First-principles data

A Hg-for-Sn substitution (HgSn) in tetragonal rutile SnO2 (charge +1, spin 1/2, about C2h symmetry, nucleus: O with 1 Hg at 2.05 Å and 2 Sn at 2.09 to 2.13 Å, 2.65 Å from the atom with the most spin, mean of 2 alike) was studied in DD-PBE0 on HSE06 geometries, where its isotropic ¹⁷O hyperfine coupling a equals -7.41 MHz, its axial ¹⁷O hyperfine coupling b (A∥ = a + 2b) equals -8.00 MHz and its net spin on the atom (in its Voronoi cell) equals 0.044 electrons.

Within r2SCAN on HSE06 geometries, Si on Hf's site next to Zr on Hf's site in monoclinic HfO2 (space group P21/c) (charge +1, spin 1/2, about C1 symmetry, nucleus: O with 3 Hf at 2.07 to 2.18 Å and 1 O at 2.18 Å, with the most spin) (remark: in a test radical the isotropic part was over 25% off the all-electron value) is found to have an isotropic ¹⁷O hyperfine coupling a of -93.7 MHz and an axial ¹⁷O hyperfine coupling b (A∥ = a + 2b) of -78.0 MHz.

Mg on Al's site next to interstitial Cu in alpha-Al2O3 (space group R-3c) (charge -1, spin 1/2, about C3 symmetry, nucleus: O with 4 Al at 1.85 to 1.98 Å, 3.39 Å from the atom with the most spin, mean of 3 alike) was studied in PBEsol on HSE06 geometries (remark: this charge is never the stable one), where its isotropic ¹⁷O hyperfine coupling a equals -12.6 MHz, its axial ¹⁷O hyperfine coupling b (A∥ = a + 2b) equals -0.35 MHz, its quadrupole coupling eQVzz/h of ¹⁷O equals 2.44 MHz and its net spin on the atom (in its Voronoi cell) equals 0.005 electrons.

A H–W defect pair (H_i–W_Hf) in HfZrO4 (space group Pc) (polar orthorhombic phase, Hf and Zr in alternate (001) planes, charge 0, spin 1/2, about C1 symmetry, nucleus: O with 1 W at 2.05 Å, 1 H at 2.06 Å, 1 Hf at 2.09 Å and 1 Zr at 2.21 Å, 2.05 Å from the atom with the most spin) was studied in r2SCAN on HSE06 geometries (remark: in a test radical the isotropic part was over 25% off the all-electron value), where its isotropic ¹⁷O hyperfine coupling a equals -1.66 MHz and its axial ¹⁷O hyperfine coupling b (A∥ = a + 2b) equals -6.12 MHz.

A Mn-for-Ti substitution (MnTi) in rutile TiO2 (space group P42/mnm) (charge 0, spin 3/2, about D2h symmetry, nucleus: O with 1 Mn at 1.93 Å and 2 Ti at 1.94 to 1.99 Å, 1.93 Å from the atom with the most spin, mean of 2 alike) was studied in r2SCAN on HSE06 geometries (remark: in a test radical the isotropic part was over 25% off the all-electron value), where its isotropic ¹⁷O hyperfine coupling a equals 0.88 MHz and its axial ¹⁷O hyperfine coupling b (A∥ = a + 2b) equals 1.96 MHz.

A vacancy–Li defect pair (VO–LiMg) in MgO (charge 0, spin 1/2, about C4v symmetry, nucleus: O with 6 Mg at 2.09 to 2.11 Å, 6.33 Å from the atom with the most spin, mean of 4 alike) was studied in r2SCAN on HSE06 geometries (remark: in a test radical the isotropic part was over 25% off the all-electron value), where its isotropic ¹⁷O hyperfine coupling a equals -1.32 MHz and its axial ¹⁷O hyperfine coupling b (A∥ = a + 2b) equals -0.14 MHz.

F on O's site next to Ti on Zr's site in monoclinic ZrO2 (space group P21/c) (charge -1, spin 1, on the O site with 3 Zr at a mean 2.09 Å, about C1 symmetry, nucleus: O with 3 Zr at 2.12 to 2.18 Å and 1 Ti at 2.27 Å, 2.27 Å from the atom with the most spin) was studied in DD-PBE0 on HSE06 geometries, where its isotropic ¹⁷O hyperfine coupling a equals 1.01 MHz, its axial ¹⁷O hyperfine coupling b (A∥ = a + 2b) equals 0.99 MHz and its net spin on the atom (in its Voronoi cell) equals 0.037 electrons.

Within DD-PBE0 on HSE06 geometries, a Co-for-La substitution (CoLa) in hexagonal La2O3 (charge -2, spin 1, about C1 symmetry, nucleus: O with 1 Co at 2.29 Å and 5 La at 2.54 to 2.84 Å, 2.29 Å from the atom with the most spin) is found to have an isotropic ¹⁷O hyperfine coupling a of -12.4 MHz, an axial ¹⁷O hyperfine coupling b (A∥ = a + 2b) of -3.25 MHz, a quadrupole coupling eQVzz/h of ¹⁷O of -0.78 MHz and a net spin on the atom (in its Voronoi cell) of 0.028 electrons.

A Zn-for-Ge substitution (ZnGe) in rutile GeO2 (space group P42/mnm) (charge 0, spin 1, about Cs symmetry, nucleus: O with 2 Ge at 1.82 to 1.87 Å and 1 Zn at 1.94 Å, 2.52 Å from the atom with the most spin) was studied in HSE06, where its isotropic ¹⁷O hyperfine coupling a equals -15.1 MHz, its axial ¹⁷O hyperfine coupling b (A∥ = a + 2b) equals -11.9 MHz, its quadrupole coupling eQVzz/h of ¹⁷O equals 8.60 MHz, its field-gradient asymmetry η equals 0.17, its net spin on the atom (in its Voronoi cell) equals 0.144 electrons and its net s spin on the atom (in its PAW sphere) equals 0.005 electrons.

A Sn–Hf defect pair (SnSi–HfSi) in low quartz (SiO2) (charge +1, spin 1/2, about C1 symmetry, nucleus: O with 1 Si at 1.61 Å and 1 Hf at 1.89 Å, 2.54 Å from the atom with the most spin) was studied in DD-PBE0 on HSE06 geometries, where its isotropic ¹⁷O hyperfine coupling a equals -7.58 MHz, its axial ¹⁷O hyperfine coupling b (A∥ = a + 2b) equals -5.26 MHz, its quadrupole coupling eQVzz/h of ¹⁷O equals -2.99 MHz and its net spin on the atom (in its Voronoi cell) equals 0.025 electrons.

A N–Fe defect pair (NO–FeGa) in β-Ga2O3 (charge +1, spin 5/2, on the Ga site with 6 O at a mean 2.00 Å and the O site with 3 Ga at a mean 1.87 Å, about Cs symmetry, nucleus: O with 3 Ga at 1.82 to 2.06 Å and 1 Fe at 2.13 Å, 2.13 Å from the atom with the most spin, mean of 2 alike) was studied in DD-PBE0 on HSE06 geometries, where its isotropic ¹⁷O hyperfine coupling a equals -9.47 MHz, its axial ¹⁷O hyperfine coupling b (A∥ = a + 2b) equals -2.66 MHz, its quadrupole coupling eQVzz/h of ¹⁷O equals -2.88 MHz and its net spin on the atom (in its Voronoi cell) equals 0.068 electrons.

Ga on In's site next to N on O's site in bixbyite In2O3 (space group Ia-3) (charge 0, spin 1/2, on the In site with 6 O at a mean 2.19 Å, about C1 symmetry, nucleus: O with 4 In at 2.15 to 2.22 Å, 2.88 Å from the atom with the most spin) was studied in DD-PBE0 on HSE06 geometries, where its isotropic ¹⁷O hyperfine coupling a equals -7.94 MHz, its axial ¹⁷O hyperfine coupling b (A∥ = a + 2b) equals -5.26 MHz, its quadrupole coupling eQVzz/h of ¹⁷O equals 1.15 MHz and its net spin on the atom (in its Voronoi cell) equals 0.029 electrons.

A P–F defect pair (PSi–FO) in zircon-type HfSiO4 (charge +1, spin 1/2, about Cs symmetry, nucleus: O with 1 Si at 1.65 Å and 2 Hf at 2.16 to 2.24 Å, 2.57 Å from the atom with the most spin) was studied in PBEsol on HSE06 geometries (remark: this charge is never the stable one), where its isotropic ¹⁷O hyperfine coupling a equals -31.9 MHz, its axial ¹⁷O hyperfine coupling b (A∥ = a + 2b) equals -9.90 MHz, its quadrupole coupling eQVzz/h of ¹⁷O equals 2.95 MHz and its net spin on the atom (in its Voronoi cell) equals 0.069 electrons.

N on O's site next to a vacancy of Y in cubic Y2O3 (space group Ia-3) (charge -3, spin 1/2, on the Y site with 6 O at a mean 2.28 Å, about C1 symmetry, nucleus: O with 4 Y at 2.27 to 2.29 Å, 3.15 Å from the atom with the most spin) was studied in HSE06, where its isotropic ¹⁷O hyperfine coupling a equals -1.75 MHz, its axial ¹⁷O hyperfine coupling b (A∥ = a + 2b) equals -1.16 MHz, its quadrupole coupling eQVzz/h of ¹⁷O equals -0.85 MHz, its field-gradient asymmetry η equals 0.49, its net spin on the atom (in its Voronoi cell) equals 0.005 electrons and its net p spin on the atom (in its PAW sphere) equals 0.005 electrons.

Co on Ti's site in tetragonal SrTiO3 (space group I4/mcm) (charge +1, spin 1, about C1 symmetry, nucleus: O with 1 Ti at 1.88 Å, 1 Co at 1.99 Å and 3 Sr at 2.68 to 2.77 Å, 1.99 Å from the atom with the most spin) was studied in r2SCAN on HSE06 geometries (remark: a lower, rearranged state exists; some of the distortion may be the host's own; in a test radical the isotropic part was over 25% off the all-electron value), where its isotropic ¹⁷O hyperfine coupling a equals -1.27 MHz and its axial ¹⁷O hyperfine coupling b (A∥ = a + 2b) equals 0.59 MHz.

A H–P defect pair (H_i–P_Si) in zircon-type ZrSiO4 (charge -1, spin 1/2, about C1 symmetry, nucleus: O with 1 Si at 1.61 Å and 2 Zr at 2.19 to 2.20 Å, 2.2 Å from the atom with the most spin) was studied in PBEsol on HSE06 geometries (remark: this charge is never the stable one), where its isotropic ¹⁷O hyperfine coupling a equals 4.69 MHz, its axial ¹⁷O hyperfine coupling b (A∥ = a + 2b) equals -1.03 MHz and its net spin on the atom (in its Voronoi cell) equals 0.027 electrons.

Within HSE06, a B–Al defect pair (BSi–AlSi) in sinoite (Si2N2O) (charge 0, spin 1, about C1 symmetry, nucleus: O with 1 B at 1.44 Å and 1 Si at 1.63 Å, 2.42 Å from the atom with the most spin) is found to have an isotropic ¹⁷O hyperfine coupling a of -16.2 MHz, an axial ¹⁷O hyperfine coupling b (A∥ = a + 2b) of 3.25 MHz, a quadrupole coupling eQVzz/h of ¹⁷O of -6.77 MHz, a field-gradient asymmetry η of 0.17, a net spin on the atom (in its Voronoi cell) of 0.071 electrons and a net s spin on the atom (in its PAW sphere) of 0.004 electrons.